Mn diffusion via vacancies in Re in P63/mmc (occupying the Re lattice site, associated with a missing Re atom) was studied in PBEsol on r2SCAN geometries, where its Mn magnetic moment in the lowest-energy configuration equals 1.53 Bohr magnetons.